First-principles data

An O atom (bonded to 1 In, 1 Ga and 1 Zn; to 1 In, 1 Ga and 2 Zn without the defect; 2.85 Å from the defect) at an O vacancy holding one H (charge -1; as H on metal; the missing O was bonded to 1 In and 2 Zn; nearest metals Zn at 1.8 Å, Zn at 2.0 Å, In at 2.1 Å, In at 3.3 Å and Ga at 3.4 Å) in amorphous 3:1:2 indium-gallium-zinc oxide was studied in DFT (r2SCAN) (remark: not checked against measurements; a learned potential made the glass; it may ionize in a larger cell; metals trap two of the electrons, and in HSE06 such forms are almost never as stable as charge +1; without the cell's charged background, about 0.2 eV higher per unit of positive charge; with the core hole its sign may differ), where its initial-state ΔBE(O 1s) vs. the O mean in the defect-free film equals 0.32 eV and its initial-state O 1s core-level shift (CLS) from the same atom's binding energy in the pristine structure equals 0.18 eV. An O atom (bonded to 2 In and 1 Ga; 1.54 Å from the defect) at interstitial H (charge +1; as a hydroxyl; nearest metals In at 2.5 Å, In at 2.6 Å, In at 2.8 Å, Ga at 2.8 Å and In at 3.1 Å) in indium gallium oxide (amorphous, 2 In per 1 Ga) was studied in DFT (r2SCAN) (remark: not checked against measurements; a learned potential made the glass; without the cell's charged background, about 0.2 eV higher per unit of positive charge; with the core hole its sign may differ), where its initial-state ΔBE(O 1s) vs. the O mean in the defect-free film equals -0.05 eV and its initial-state O 1s core-level shift (CLS) from the same atom's binding energy in the pristine structure equals 0.42 eV. Within r²SCAN+rVV10//rev-vdW-DF2, the reaction cyclo[CH(SiH2)CHCHCHCH]* → (Cp)* + SiH2* on Si-terminated Mo5Si3(110) (remark: not checked against measurements) is found to have a reaction energy E_rxn, non-interacting separate adsorbates of 0.58 eV. the reaction Al(CH3)3F* + MoF5* → Al(CH3)2F* + Mo(CH3)F5* on Mo(111) was studied in harmonic transition-state theory on RPBE//rev-vdW-DF2 (remark: only an estimate, as no saddle converged; further bonds break past the saddle), where its log10(kf/s⁻¹) at 200 °C, per site at unit coverages equals -7.4, its log10(kf/s⁻¹) at 300 °C, per site at unit coverages equals -3.7, its log10(kf/s⁻¹) at 400 °C, per site at unit coverages equals -1.0 and its common logarithm of the rate constant of the back reaction in s⁻¹ per site, at 300 °C and unit coverages equals -5.8. the reaction CH2OH* → CH2* + OH* on Si-terminated HfSi(210) (axes b < c < a) was studied in r²SCAN+rVV10//rev-vdW-DF2 (remark: not checked against measurements), where its reaction energy E_rxn, non-interacting separate adsorbates equals -1.73 eV. Mg on In's site next to Si on In's site in bixbyite In2O3 (Ia-3) (charge +1, spin 1/2, on the In site with 6 O at a mean 2.18 Å and the In site with 6 O at a mean 2.19 Å, about C1 symmetry, nucleus: Si with 4 O at 1.66 to 1.70 Å, part of the defect, 2.81 Å from the atom with the most spin) was studied in hybrid DFT (HSE06) (remark: a lower, rearranged state exists; the isotropic part lacks core polarization), where its ²⁹Si A-tensor principal component of least magnitude equals 2.48 MHz, its ²⁹Si hyperfine parameter A2 (principal values ordered by magnitude) equals 3.60 MHz and its largest-magnitude principal value of the ²⁹Si hyperfine tensor equals 3.79 MHz. Within r²SCAN on HSE06 geometries, Al_C-O_C in cubic diamond (carbon) (charge -2, spin 1/2, about C1 symmetry, nucleus: O with 1 C at 1.29 Å and 1 Al at 1.64 Å, part of the defect, 1.88 Å from the atom with the most spin) is found to have a ¹⁷O NQCC of -9.86 MHz and a Voronoi spin population of the atom of 0.107 electrons. The point defect Pd_C in Ti3SiC2 (titanium silicocarbide) (P63/mmc, No. 194) was studied in PBEsol on r²SCAN geometries (remark: not checked against measurements), where its defect formation energy of dissolved Pd, carbon chemical potential from diamond, Pd from its bulk equals 5.17 eV. The band of the antisymmetric N-C stretch of CH3 bonded to N (3 modes per cell) at the reacting site after the step Ge-H* + Hf(NMe2)4 → Ge-Hf(NMe2)3* + HNMe2 on Ge(100)-(2×1), with one H on each dimer atom (1.3 nm² cell) was studied in DFT-PBEsol (remark: the product may have lower forms), where its avg. bond length (stretching bonds) equals 1.443 Å. Within ωB97M-V/SMD//B3LYP-D4, the second saddle point on the path by which water cleaves the Ga–As bond of the GaAs model compound GaCl2(H2O)-AsH2 in aqueous solution (3 further explicit waters, in pure water, hydrolysis; at this point: Ga-As breaks) is found to have a Ga-As Wiberg bond order (bond to the leaving group) of 0.25 and a q_IAO(leaving As) of 0.21 e. Within DFT (r2SCAN), W at the Rh(111)/β-Si3N4(0001) coincidence interface (one solute atom per 1.56 nm², matched at 25:3 surface cells, rotated by 30°, Si3N4 strained by 2% and 2%) (remark: this method missed its lab check; an idealized interface, with no sites tried inside the Si3N4; the host has moments that may be an artifact; the fracture surfaces are metastable; includes a transfer of charge that parted faces wouldn't have) is found to have an effect of solute on work of separation, per solute atom, Rice-Wang (positive = cohesion-enhancing, negative = embrittling), Si3N4-side fracture surface carrying the solute of 3.06 eV and a ΔW_sep/A, solute on the Si3N4 fracture surface of 0.31 J/m^2. An O atom (bonded to 3 Ga; 3.46 Å from the defect) at interstitial H (charge -1; as a hydroxyl; nearest metals Ga at 2.3 Å, Ga at 2.4 Å, In at 2.7 Å, In at 2.8 Å and In at 3.0 Å) in amorphous In-Ga-Zn oxide (In:Ga:Zn = 2:3:1) was studied in LAK on r²SCAN geometries (remark: such values missed their lab check; a learned potential made the glass; metals trap two of the electrons, and in HSE06 such forms are almost never as stable as charge +1; includes a lasting rearrangement of the glass), where its ¹⁷O QCC (C_Q) equals 5.24 MHz. Within DFT (r2SCAN), an O atom (bonded to 4 In; 2.75 Å from the defect) at an O vacancy holding one H (charge +1; as H on metal; the missing O was bonded to 4 In; nearest metals In at 1.9 Å, In at 2.1 Å, In at 2.4 Å, In at 2.6 Å and In at 3.3 Å) in indium zinc oxide (amorphous, 2 In per 1 Zn) (remark: not checked against measurements; a learned potential made the glass; without the cell's charged background, about 0.2 eV higher per unit of positive charge; with the core hole its sign may differ) is found to have an initial-state ΔBE(O 1s) vs. the O mean in the defect-free film of 0.41 eV and an initial-state O 1s core-level shift (CLS) from the same atom's binding energy in the pristine structure of 0.15 eV. Within DFT (r2SCAN), a missing oxygen atom with 2 added hydrogen atoms near the GaN(0001)/Al2O3 interface (4.8 Å into the amorphous Al2O3 from interface 1, the Ga face, (0001), of GaN against Al2O3) (remark: one site in one model; a metastable level in HSE06; the passivant doesn't stay bonded at the defect; a nearby site is lower; a lower state of another sort isn't counted; the same calculation in HSE06 missed its lab check) is found to have an ε(+4/+3) − E_VBM, GaN of 1.54 eV. Within ωB97X-D3(BJ), gaseous Zr(C2H5)2Cl2 is found to have a dipole moment of 3.95 D. The reaction P-O + CH3OH → P-OCH3 + H-O of one molecule with one P-O bond in borophosphosilicate glass with three B and two P to 14 Si (modelled as Si28B6P4O75) (at one 1.56 Å bond picked for a low transition state, with the attacked P bonded to 4 O, and the leaving O to 1 P and 1 Si at an angle of 147° to the bond, at the transition state) was studied in r²SCAN+rVV10 (remark: the glass is a bond-switching model; the highest of 2 saddles; the H passes by way of another atom; a higher saddle may lie on the way), where its imaginary-mode wavenumber with the rest of the host held rigid equals 1153 1/cm, its d(P–O) between the attacked and leaving atoms equals 1.62 Å, its distance between the attacked P and the O of the molecule equals 1.98 Å, its d(O_molecule–H_transferred) equals 1.24 Å and its distance of the transferred hydrogen atom from the leaving oxygen atom equals 3.27 Å. an m-Hf0.5Zr0.5O2 (001) slab in vacuum (P21/c, 6 cation layers) (Hf and Zr in alternate planes, 2×1 cell, bare, doped with 1 Ti for Hf per 53 Å² cell, dopants in the second cation layer at the face with the lower vacuum level before doping) was studied in r²SCAN+rVV10 (remark: not checked against measurements), where its solution energy with chemical potentials set by rutile TiO2 and m-HfO2 equals 0.151 eV per Ti and its dopant-induced change in the vacuum energy difference across the slab (surface with higher E_vac before doping minus the opposite surface) equals 0.00 eV. An O atom (of a hydroxyl; neighbours In at 2.19 Å (which has 6 O), In at 2.20 Å (4 O); H at 0.992 Å; 0.99 Å from the defect) at interstitial H (charge -1; as a hydroxyl; nearest metals In at 2.7 Å, In at 2.8 Å, In at 2.8 Å, In at 3.0 Å and In at 3.0 Å) in amorphous 10:1:1 indium-gallium-zinc oxide was studied in HSE06 on r²SCAN geometries (remark: such values missed their lab check; a learned potential made the glass; metals trap two of the electrons, and in HSE06 such forms are almost never as stable as charge +1; includes a lasting rearrangement of the glass; the sign means little, as η is near 1), where its ¹⁷O QCC (C_Q) equals 5.13 MHz and its η (EFG) equals 0.90. Within DFT (r2SCAN), an O atom (bonded to 4 In; 3.23 Å from the defect) at an O vacancy (charge +2; the missing O was bonded to 3 In and 1 Ga; nearest metals In at 2.2 Å, In at 2.3 Å, In at 2.5 Å, Ga at 2.6 Å and Ga at 3.1 Å) in amorphous 2:1:3 indium-gallium-zinc oxide (remark: such values missed their lab check; a learned potential made the glass; the sign means little, as η is near 1) is found to have a ¹⁷O QCC (C_Q) of 3.00 MHz and a η (EFG) of 0.91. Within HSE06 on r²SCAN geometries, an O atom (of a hydroxyl; neighbours Zn at 2.04 Å (which has 4 O), In at 2.15 Å (5 O), In at 2.28 Å (4 O); H at 1.005 Å; 1.01 Å from the defect) at interstitial H (charge -1; as a hydroxyl; nearest metals In at 2.4 Å, In at 2.6 Å, Zn at 2.6 Å, Zn at 2.8 Å and Ga at 2.9 Å) in amorphous InGaZnO4 cooled from the melt at 270 K/ps (remark: such values missed their lab check; a learned potential made the glass; it may ionize in a larger cell; metals trap two of the electrons, and in HSE06 such forms are almost never as stable as charge +1; includes a lasting rearrangement of the glass; the sign means little, as η is near 1) is found to have a ¹⁷O QCC (C_Q) of 3.92 MHz and a η (EFG) of 0.96. Within LDA on r²SCAN+rVV10 geometries, a shorted metal-ferroelectric-metal structure of Pca2_1 ZrO2(111) with Ru(0001) as top and bottom electrodes (6 cation planes thick, hcp Ru strained to fit the film, abrupt single-domain model, polarization counted from cubic fluorite, with 1/2 O added for each outermost cation at its top interface, at the bottom electrode) (remark: the same calculation in r2SCAN+rVV10 missed its lab check; includes any change in the interface's bonding) is found to have an n-type SBH difference between polarization states (away from minus toward the electrode) of -0.18 eV. Within HSE06 (relaxed in HSE06), Cl on O's site in amorphous Ga2O3 (at an O site originally bonded to Ga at 1.81 Å, Ga at 1.87 Å, Ga at 1.92 Å) (remark: a learned potential made the glass; not checked against measurements; one site in one model) is found to have a Fermi level, counted upwards from the conduction band minimum, at which the ion takes two electrons and parts into a neutral O vacancy and a distant ion (charge +1) of -0.71 eV. Within RPBE on r²SCAN geometries, one impact of a neutral 35 eV Ar atom on bare amorphous Al2O3 (incident along the normal, aimed at a point 0.1 Å from the highest Al atom, on a line that passes 0.10 Å from Al 0.5 Å below the top and 1.69 Å from O at the top, slab at 0 K, at the moment of the greatest force on the projectile) (remark: not checked against measurements; one trajectory, not a mean; a learned potential made the glass) is found to have a potential energy V (zero for the slab at rest with the projectile far away) of 18.37 eV. P on N's site in wurtzite AlN (P63mc) (net spin 0 μB at charge +2 and 1 μB at charge +1, in a metastable form at charge +2) was studied in DFT (r2SCAN) (remark: one charge would lose its carrier to a band; one vibration describes it poorly; such values missed their lab check), where its ħΩ (charge +2, +2/+1 configuration coordinate) equals 42 meV, its S (q = +1, from the q = +2 geometry) equals 57, its ħΩ (charge +1, +2/+1 configuration coordinate) equals 54 meV and its emission linewidth at 0 K for electron capture by the +2 charge state equals 0.56 eV. the reactant complex of the gas-phase protolysis Rh(EtCp)(cod) + HCOOH → Rh(HCOO)(cod) + EtCpH (singlet; EtCpH: 1-ethylcyclopentadiene, cod: 1,5-cyclooctadiene) was studied in ωB97X-D3(BJ), where its interatomic distance R(Rh-C) for the bond cleaved during the reaction equals 2.20 Å, its Mayer bond order of the Rh–C bond broken in the reaction equals 1.84, its interatomic distance R(H-O) for the bond cleaved during the reaction equals 0.99 Å, its Mayer bond order of the H–O bond broken in the reaction equals 0.86, its Rh–O separation for the bond created by the reaction equals 3.49 Å and its rhodium-oxygen bond order from Mayer analysis for the bond that the reaction forms equals 0.00. the aqueous cleavage of the Si-O bond of Si(OH)F2-OH by H2PO4⁻ (3 further explicit waters, etchant at 1 mol/L, associative path) was studied in LC-ωPBE-D3(BJ)/SMD//B3LYP-D4 (remark: this method missed its lab check; the change with temperature is unreliable), where its log10 of the Eyring rate constant per bond (s⁻¹) at 80 °C and 1 M etchant equals 6.5 and its log10 of the Eyring rate constant per bond (s⁻¹) at 160 °C and 1 M etchant equals 6.2. Within transition-state theory on RPBE//r²SCAN+rVV10, the etch step Cl2(g) → Cl (on a further Ge) + Cl (on a further Si), with the surface's Si-Ge parted (the first reaction of Cl2 near the Si-Ge dimer bond of (*Ge)2(*GeH)SiH) on H-terminated Si0.5Ge0.5(100)-(2×1) surface with one H per dimer atom (near the site: one Ge atom starts bonded to H at 1.54, Si at 2.40, Si at 2.41, Si at 2.44 Å, 1.22 nm² cell) (remark: r2SCAN+rVV10 missed its lab check on barriers; another bond may react more easily; one random arrangement of the alloy) is found to have a log10 r (r in s⁻¹ per free site) from the gas phase at 1 Torr, 25 °C of -5.7, a log10 r (r in s⁻¹ per free site) from the gas phase at 1 Torr, 250 °C of -2.2 and a log10 r (r in s⁻¹ per free site) from the gas phase at 1 Torr, 600 °C of -0.2. Within CCSD(T)//ωB97X-D3(BJ), the gas-phase reaction e + NbFCl4 → NbCl4 + F⁺ + 2e (remark: not checked against measurements; some of this molecule's thresholds have a large triples correction) is found to have a thermochemical onset at 0 K of 21.88 eV. Within HSE06 on r²SCAN geometries, an O atom (bonded to 3 Zn; 3.69 Å from the defect) at an O vacancy (charge 0; the missing O was bonded to 2 Ga and 1 Zn; nearest metals Zn at 1.5 Å, Ga at 1.9 Å, Ga at 2.4 Å, Ga at 2.9 Å and Zn at 3.2 Å) in gallium zinc oxide (amorphous, 1 Ga per 2 Zn) (remark: such values missed their lab check; a learned potential made the glass; includes a lasting rearrangement of the glass) is found to have a ¹⁷O QCC (C_Q) of 5.13 MHz. Os dissolved in Mo2C (molybdenum hemicarbide) (Pbcn, No. 60) (rich limits set by the pure elements or spontaneous vacancies, ignoring other compounds) was studied in RPBE on r²SCAN geometries (remark: the same calculation in r2SCAN missed its lab check), where its equilibrium activation energy for diffusion by the Mo vacancy mechanism, relative to its most stable site (Mo-rich limit) equals 4.86 eV and its activation energy for Mo-vacancy-mediated diffusion at equilibrium under C-rich conditions, referenced to the most stable site equals 4.59 eV. Pd dissolved in Hf (hafnium metal) (P63/mmc, No. 194) was studied in PBEsol on r²SCAN geometries (remark: the same calculation in r2SCAN missed its lab check), where its equilibrium interstitial diffusion activation energy Q, measured from its lowest-energy site equals 2.40 eV. Within rev-vdW-DF2, the reaction SiH3CH3* → CH3* + SiH3* on Si-terminated tetragonal MoSi2(112) precovered with 9.7 CO per nm² (1.24 nm² cell) (remark: this method missed its lab check on clean surfaces' barriers; the layer has a lower arrangement that the search missed; the barrier may be too high, as the path starts above the reactants' lowest state; the surface itself rearranges; counts from the reactant's rearranged layer; the top may be too high, as its layer is in a higher form than the reactant's; may include a further rebuilding of the surface; the clean surface was searched harder than the layer; only an estimate, as no saddle converged) is found to have a TS energy shift, covered minus clean surface, gas-referenced of 1.24 eV.